Simulation summary

Calculations on the etch step COF2(g) → COF (on 1 O) + F (on 1 Ge) (COF2 breaking its C-F bond) on bare rutile GeO2(110) (1.07 nm² cell) with r2SCAN+rVV10 (remark: sensitive to the slab's thickness; charges from the smooth valence density) yield a Bader charge of the reacting Ge atom at the transition state of 2.56 e, a Bader charge of the reacting O atom at the transition state of -1.18 e, a Bader charge of the reacting C atom at the transition state of 2.30 e and a Bader charge of the reacting F atom at the transition state of -0.62 e.